[r2SCAN+rVV10] bare Cu(111), reaction AlMe3 → AlMe2* + Me* (AlMe3 = trimethylaluminium), 0.88 nm² cell (remark: this method missed its lab check on barriers; a lower path may exist): activation barrier (from the adsorbed state) = 0.18 eV, transition-state energy (relative to the separated reactants) = -0.92 eV